compound, case, theory, remark, result
reaction Rh(C2H4)2(acac)* → Rh(C2H4)(acac)* + C2H4* on Rh(111) precovered with 6.4 CH3 per nm², "1.57 nm² cell, acac: acetylacetonate", harmonic transition-state theory on r2SCAN+rVV10//rev-vdW-DF2, "the same calculation in rev-vdW-DF2 missed its lab check on clean surfaces' barriers; a lower path may have been missed; DFT didn't follow the whole path; the slab's lower magnetic state isn't used; may be too fast, as any rise to the separated fragments isn't counted", "log₁₀ of the forward rate constant kf (s⁻¹) at 200 °C 0.1; log₁₀ of the forward rate constant kf (s⁻¹) at 300 °C 2.1; log₁₀ of the forward rate constant kf (s⁻¹) at 400 °C 3.4; log10(reaction probability per collision from the gas) at 300 °C, site blocking by the layer ignored -7.4"
Al(CH3CH(CH2)CH3)2(C5H5)_ads → Al(CH3CH(CH2)CH3)(C5H5)_ads + CH3CH(CH2)CH3_ads on the Al-terminated RuAl (100) surface, -, harmonic transition-state theory on rev-vdW-DF2, "this method missed its lab check on barriers; an adsorbate's ring lies on the surface, and has nearly left its metal", log₁₀ of the forward rate constant kf (s⁻¹) at 200 °C 5.0; log₁₀ of the forward rate constant kf (s⁻¹) at 300 °C 6.4; log₁₀ of the forward rate constant kf (s⁻¹) at 400 °C 7.3
the reaction IrCp(CO)2* + O* → Ir(cyclo[CCHCHCHCH])(CO)2* + OH* on Ir(211) precovered with 7.7 O per nm², 1.82 nm² cell, harmonic transition-state theory on optB88-vdW//rev-vdW-DF2, "the same calculation in rev-vdW-DF2 missed its lab check on clean surfaces' barriers; an adsorbed state may be short-lived; may be too fast, as any rise to the separated fragments isn't counted", log10 of the forward reaction rate per site in s⁻¹ at unit coverages and 200 °C 1.7; log10 of the forward reaction rate per site in s⁻¹ at unit coverages and 300 °C 3.7; log10 of the forward reaction rate per site in s⁻¹ at unit coverages and 400 °C 5.2
cyclo[CCH(O)CHCHCH]_ad + O_ad → cyclo[C(O)CCHCHCH]_ad + OH_ad on the (111) surface of Cu, -, harmonic transition-state theory on RPBE//rev-vdW-DF2, -, "log10 of the forward reaction rate per site in s⁻¹ at unit coverages and 200 °C 8.4; log10 of the forward reaction rate per site in s⁻¹ at unit coverages and 300 °C 9.3; log10 of the forward reaction rate per site in s⁻¹ at unit coverages and 400 °C 9.9; log10 kb (s⁻¹ per site, unit coverages) at 300 °C 4.4"
CNH2* → CNH* + H* on the Mo/Si-terminated (110) surface of tetragonal MoSi2, -, harmonic transition-state theory on r2SCAN+rVV10//rev-vdW-DF2, the same calculation in rev-vdW-DF2 missed its lab check on barriers, "log₁₀ of the forward rate constant kf (s⁻¹) at 200 °C -0.3; log₁₀ of the forward rate constant kf (s⁻¹) at 300 °C 2.1; log₁₀ of the forward rate constant kf (s⁻¹) at 400 °C 3.8; log10 kb (s⁻¹ per site, unit coverages) at 300 °C 6.3"
AlCl3* dissociation to AlCl2* and Cl* on the Al/Co-terminated CoAl(110) surface at a preadsorbed Al coverage of 14.3 nm⁻², in-plane cell area 0.91 nm², harmonic transition-state theory on r2SCAN+rVV10//rev-vdW-DF2, "the same calculation in rev-vdW-DF2 missed its lab check on clean surfaces' barriers; the slab's lower magnetic state isn't used; may be too fast, as any rise to the separated fragments isn't counted", "log₁₀ of the forward rate constant kf (s⁻¹) at 200 °C 10.6; log₁₀ of the forward rate constant kf (s⁻¹) at 300 °C 11.0; log₁₀ of the forward rate constant kf (s⁻¹) at 400 °C 11.3; log10 γ at 300 °C, γ = reaction probability per gas-surface collision 0.0"
H loss from SiH4* to form SiH3* and H* on the Si-terminated (111) facet of C54-type TiSi2 already bearing 10.3 Cl adatoms per nm², in-plane cell area 1.36 nm², harmonic transition-state theory on optB88-vdW//rev-vdW-DF2, "the same calculation in rev-vdW-DF2 missed its lab check on clean surfaces' barriers; the surface itself rearranges; the layer rearranges into a lower form than its reference; the layer has a lower arrangement that the search missed; counts from the reactant's rearranged layer; the top may be too high, as its layer is in a higher form than the reactant's; may include a further rebuilding of the surface", log₁₀ of the forward rate constant kf (s⁻¹) at 300 °C 0.4
"Si2Cl6* → SiCl2SiCl3* + Cl* on NiSi(111) (Ni/Si-terminated) with 1.3 nm⁻² of preadsorbed N,N'-diisopropylacetamidinate", "1.54 nm² cell, iPr-amd: N,N'-diisopropylacetamidinate", harmonic transition-state theory on r2SCAN+rVV10//rev-vdW-DF2, "the same calculation in rev-vdW-DF2 missed its lab check on clean surfaces' barriers; may be too fast, as any rise to the separated fragments isn't counted", "log₁₀ of the forward rate constant kf (s⁻¹) at 200 °C 7.3; log₁₀ of the forward rate constant kf (s⁻¹) at 300 °C 8.4; log₁₀ of the forward rate constant kf (s⁻¹) at 400 °C 9.1; log10(reaction probability per collision from the gas) at 300 °C, site blocking by the layer ignored -3.3"
*AlCl2 → *AlCl + *Cl on NiAl(100) (Al-terminated), -, harmonic transition-state theory on rev-vdW-DF2, this method missed its lab check on barriers, "log₁₀ of the forward rate constant kf (s⁻¹) at 200 °C 11.5; log₁₀ of the forward rate constant kf (s⁻¹) at 300 °C 11.7; log₁₀ of the forward rate constant kf (s⁻¹) at 400 °C 11.9; log10 kb (s⁻¹ per site, unit coverages) at 300 °C 6.7"
CHNH(ads) → HCN(ads) + H(ads) on the Pt(111) surface, -, harmonic transition-state theory on r2SCAN+rVV10//rev-vdW-DF2, the same calculation in rev-vdW-DF2 missed its lab check on barriers, "log₁₀ of the forward rate constant kf (s⁻¹) at 200 °C 1.0; log₁₀ of the forward rate constant kf (s⁻¹) at 300 °C 3.1; log₁₀ of the forward rate constant kf (s⁻¹) at 400 °C 4.6; log10 kb (s⁻¹ per site, unit coverages) at 300 °C 5.3"
"acac loss from adsorbed Ru(acac)2(CO)2, giving Ru(acac)(CO)2* and acac*, over Ru(10-15) at a precoverage of 10.6 B atoms per nm²", "1.69 nm² cell, acac: acetylacetonate", harmonic transition-state theory on RPBE//rev-vdW-DF2, "the surface itself rearranges; the barrier may be too high, as the path starts above the reactants' lowest state; the search may have missed a lower arrangement of the layer; DFT didn't follow the whole path; may be too fast, as any rise to the separated fragments isn't counted", log₁₀ of the forward rate constant kf (s⁻¹) at 200 °C 2.3; log₁₀ of the forward rate constant kf (s⁻¹) at 300 °C 4.0; log₁₀ of the forward rate constant kf (s⁻¹) at 400 °C 5.2
surface decomposition of MoO2(acac)2* to MoO(acac)2* + O* on Mo(321) bearing 7.8 H adatoms per nm², "1.67 nm² cell, acac: acetylacetonate", harmonic transition-state theory on r2SCAN+rVV10//rev-vdW-DF2, "the same calculation in rev-vdW-DF2 missed its lab check on clean surfaces' barriers; the barrier may be far too high, as the path may not begin at the reactant's lowest pose; no saddle was found on the path; may be too fast, as any rise to the separated fragments isn't counted", "log₁₀ of the forward rate constant kf (s⁻¹) at 200 °C 1.7; log₁₀ of the forward rate constant kf (s⁻¹) at 300 °C 3.8; log₁₀ of the forward rate constant kf (s⁻¹) at 400 °C 5.3; log10(reaction probability per collision from the gas) at 300 °C, site blocking by the layer ignored 0.0"
the reaction SiH3N(CH3)2* → SiH2N(CH3)2* + H* on Co/Si-terminated CoSi2(110), -, harmonic transition-state theory on rev-vdW-DF2, "this method missed its lab check on barriers; an adsorbed state has a lower form, perhaps behind a barrier; it probably has a faster way to split; DFT didn't follow the whole path", log₁₀ of the forward rate constant kf (s⁻¹) at 200 °C 11.1; log₁₀ of the forward rate constant kf (s⁻¹) at 300 °C 11.3; log₁₀ of the forward rate constant kf (s⁻¹) at 400 °C 11.4
the reaction Pt(CH3)3(Cp)* → Pt(CH2)(CH3)2(Cp)* + H* on Si-terminated PtSi(011) (axes b < a < c) precovered with 3.8 CH3 per nm², 1.58 nm² cell, harmonic transition-state theory on r2SCAN+rVV10//rev-vdW-DF2, "the same calculation in rev-vdW-DF2 missed its lab check on clean surfaces' barriers; may be too fast, as any rise to the separated fragments isn't counted", "log₁₀ of the forward rate constant kf (s⁻¹) at 200 °C -8.7; log₁₀ of the forward rate constant kf (s⁻¹) at 300 °C -4.7; log₁₀ of the forward rate constant kf (s⁻¹) at 400 °C -1.9; log10(reaction probability per collision from the gas) at 300 °C, site blocking by the layer ignored -8.0"
the reaction Al(Me-amd)I2* → Al(Me-amd)I* + I* on Al/Cu-terminated θ-CuAl2(101), "Me-amd: N,N'-dimethylacetamidinate", harmonic transition-state theory on RPBE//rev-vdW-DF2, the saddle has no imaginary mode on a rigid slab, "log₁₀ of the forward rate constant kf (s⁻¹) at 200 °C 12.1; log₁₀ of the forward rate constant kf (s⁻¹) at 300 °C 12.2; log₁₀ of the forward rate constant kf (s⁻¹) at 400 °C 12.3; log10 kb (s⁻¹ per site, unit coverages) at 300 °C 9.2; log10 γ at 300 °C, γ = reaction probability per gas-surface collision -7.3"
reaction Al(N(CH3)2)2* → Al(N(CH3)2)* + N(CH3)2* on Al-terminated Ni2Al3(10-11), -, harmonic transition-state theory on rev-vdW-DF2, this method missed its lab check on barriers, "log₁₀ of the forward rate constant kf (s⁻¹) at 200 °C 6.9; log₁₀ of the forward rate constant kf (s⁻¹) at 300 °C 8.1; log₁₀ of the forward rate constant kf (s⁻¹) at 400 °C 9.0; log10 kb (s⁻¹ per site, unit coverages) at 300 °C 6.5"
reaction Si2Cl6* → 2 SiCl3* on Si-terminated TaSi2(10-12) precovered with 11.8 Si per nm², in-plane cell area 1.53 nm², harmonic transition-state theory on r2SCAN+rVV10//rev-vdW-DF2, "the same calculation in rev-vdW-DF2 missed its lab check on clean surfaces' barriers; may be too fast, as any rise to the separated fragments isn't counted", "log₁₀ of the forward rate constant kf (s⁻¹) at 200 °C -5.3; log₁₀ of the forward rate constant kf (s⁻¹) at 300 °C -2.2; log₁₀ of the forward rate constant kf (s⁻¹) at 400 °C 0.0; log10 γ at 300 °C, γ = reaction probability per gas-surface collision -13.8"
fragmentation of surface-bound SiH3SiH2 into surface-bound SiH3 and SiH2 on silicon-terminated Mo3Si(110) with 14.8 predeposited silicon atoms per square nanometer, in-plane cell area 1.35 nm², harmonic transition-state theory on optB88-vdW//rev-vdW-DF2, the same calculation in rev-vdW-DF2 missed its lab check on clean surfaces' barriers; the layer has a lower arrangement that the search missed, log₁₀ of the forward rate constant kf (s⁻¹) at 200 °C 0.7; log₁₀ of the forward rate constant kf (s⁻¹) at 300 °C 2.7; log₁₀ of the forward rate constant kf (s⁻¹) at 400 °C 4.1
cleavage of SiH3Cl* into SiH2Cl* and H* on CsCl-structured RuSi(110) with Ru/Si termination and 7.2 preadsorbed Cl per nm², in-plane cell area 0.97 nm², harmonic transition-state theory on r2SCAN+rVV10//rev-vdW-DF2, "the same calculation in rev-vdW-DF2 missed its lab check on clean surfaces' barriers; the layer rearranges into a higher form than its reference, and a lower one may exist; the surface itself rearranges", log₁₀ of the forward rate constant kf (s⁻¹) at 200 °C 9.4; log₁₀ of the forward rate constant kf (s⁻¹) at 300 °C 10.0; log₁₀ of the forward rate constant kf (s⁻¹) at 400 °C 10.5
reaction SiCl4* → SiCl3* + Cl* on Si-terminated MnP-type RhSi(011) (axes b < a < c) precovered with 3.8 PF3 per nm², in-plane cell area 1.58 nm², harmonic transition-state theory on optB88-vdW//rev-vdW-DF2, "the same calculation in rev-vdW-DF2 missed its lab check on clean surfaces' barriers; may be too fast, as any rise to the separated fragments isn't counted", "log₁₀ of the forward rate constant kf (s⁻¹) at 200 °C -2.2; log₁₀ of the forward rate constant kf (s⁻¹) at 300 °C 0.3; log₁₀ of the forward rate constant kf (s⁻¹) at 400 °C 2.0; log10(reaction probability per collision from the gas) at 300 °C, site blocking by the layer ignored -10.6"
reaction Rh(Cp)* → Rh(cyclo[CCHCHCHCH])* + H* on Al/Rh-terminated RhAl(110) precovered with 4.9 AlCl per nm², in-plane cell area 1.01 nm², harmonic transition-state theory on optB88-vdW//rev-vdW-DF2, the same calculation in rev-vdW-DF2 missed its lab check on clean surfaces' barriers; an adsorbed state may be short-lived, "log₁₀ of the forward rate constant kf (s⁻¹) at 200 °C -3.0; log₁₀ of the forward rate constant kf (s⁻¹) at 300 °C -0.2; log₁₀ of the forward rate constant kf (s⁻¹) at 400 °C 1.8; log10 kb (s⁻¹ per site, unit coverages) at 300 °C 7.6"
reaction AlCpCl2* → AlCpCl* + Cl* on Al/Cu-terminated η2-CuAl(001) (axes b < c < a), -, harmonic transition-state theory on optB88-vdW//rev-vdW-DF2, the same calculation in rev-vdW-DF2 missed its lab check on barriers, "log₁₀ of the forward rate constant kf (s⁻¹) at 200 °C 9.7; log₁₀ of the forward rate constant kf (s⁻¹) at 300 °C 10.5; log₁₀ of the forward rate constant kf (s⁻¹) at 400 °C 10.9; log10 kb (s⁻¹ per site, unit coverages) at 300 °C 13.0; log10 γ at 300 °C, γ = reaction probability per gas-surface collision 0.0"
the reaction TiF4* → TiF3* + F* on Al-terminated Al3Ti(110) precovered with 15.0 F per nm², 1.4 nm² cell, harmonic transition-state theory on r2SCAN+rVV10//rev-vdW-DF2, "the same calculation in rev-vdW-DF2 missed its lab check on clean surfaces' barriers; the surface itself rearranges; an adsorbed state may be short-lived; the layer has a lower arrangement that the search missed; the layer rearranges into a higher form than its reference, and a lower one may exist; may include a further rebuilding of the surface; a lower path, on which other bonds change too, may exist; only an estimate, as no saddle converged; may be too fast, as any rise to the separated fragments isn't counted", log₁₀ of the forward rate constant kf (s⁻¹) at 200 °C -15.9; log₁₀ of the forward rate constant kf (s⁻¹) at 300 °C -11.1; log₁₀ of the forward rate constant kf (s⁻¹) at 400 °C -7.7
dissociation of adsorbed Si2H6 into SiH3SiH2* and H* on Si-terminated NbSi2(10-12) bearing 3.9 N(CH3)2 per nm², in-plane cell area 1.53 nm², harmonic transition-state theory on r2SCAN+rVV10//rev-vdW-DF2, "the same calculation in rev-vdW-DF2 missed its lab check on clean surfaces' barriers; the layer rearranges into a higher form than its reference, and a lower one may exist; an adsorbed state may be short-lived", log₁₀ of the forward rate constant kf (s⁻¹) at 200 °C 13.0; log₁₀ of the forward rate constant kf (s⁻¹) at 300 °C 13.1; log₁₀ of the forward rate constant kf (s⁻¹) at 400 °C 13.1
WCl5* + Si* → WCl4* + SiCl* step on Si-terminated tetragonal WSi2(112) bearing a Si precoverage of 14.5 atoms per nm², in-plane cell area 1.24 nm², harmonic transition-state theory on rev-vdW-DF2, "this method missed its lab check on clean surfaces' barriers; the barrier may be too high, as the path starts above the reactants' lowest state; the surface itself rearranges; the search may have missed a lower arrangement of the layer; the path may rise further; only an estimate, as no saddle converged; further bonds break past the saddle", log10 of the forward reaction rate per site in s⁻¹ at unit coverages and 200 °C -5.2; log10 of the forward reaction rate per site in s⁻¹ at unit coverages and 300 °C -2.1; log10 of the forward reaction rate per site in s⁻¹ at unit coverages and 400 °C 0.1
SiI3OCH3* → SiI2OCH3* + I* on Si-terminated ZrSi2(021) (c < a < b), -, harmonic transition-state theory on RPBE//rev-vdW-DF2, "the reactant is unbound in this method, so this means little", log₁₀ of the forward rate constant kf (s⁻¹) at 200 °C 10.3; log₁₀ of the forward rate constant kf (s⁻¹) at 300 °C 10.8; log₁₀ of the forward rate constant kf (s⁻¹) at 400 °C 11.1
CHCHCHCC* fragmentation step giving C2H2* + CHCC* on a HfN(100) slab with an Hf/N mixed termination, -, harmonic transition-state theory on optB88-vdW//rev-vdW-DF2, the same calculation in rev-vdW-DF2 missed its lab check on barriers, "log₁₀ of the forward rate constant kf (s⁻¹) at 200 °C 1.2; log₁₀ of the forward rate constant kf (s⁻¹) at 300 °C 3.2; log₁₀ of the forward rate constant kf (s⁻¹) at 400 °C 4.6; log10 kb (s⁻¹ per site, unit coverages) at 300 °C 9.1"